Calculated properties

formula	symmetry	case	method	remark	result
B2 CoSi	-	under uniaxial strain of -0.5% in the [111] direction	OFR2	-	total magnetic moment per atom 0.35 μB/atom
Li2SnGeTe4	Cm	-	SevenNet-0 (machine-learned potential)	-	volume 30.2 A^3/atom
La₂AlInO₆	R3̄, No. 148	lattice fixed to that of La₂ScAlO₆	QSGW	-	computed band-gap energy 7.42 eV
LiSeAsS	Cm, No. 8	-1% (100) biaxial strain	r²SCAN	doubtful	electron effective mass m* 0.11 mₑ
Ag₂CdGeS₃Se	Cm, No. 8	-	PBEsol+D3(BJ)+SOC	-	computed band-gap energy 0.27 eV
SrFeCr₂O₈	P3̄m1, No. 164	-	GGA-PBEsol	-	volume 14.0 A^3/atom
In₅GaP₂As₄	P4mm, No. 99	at p = 3 GPa	r²SCAN	-	DOS near EF (about ±0.4 eV) 0.439 states/eV per atom
Hf₅W₂	R3̄m, No. 166	-	OFR2	doubtful: it includes the strain energy of another functional's geometry	formation energy 0.16 eV atom⁻¹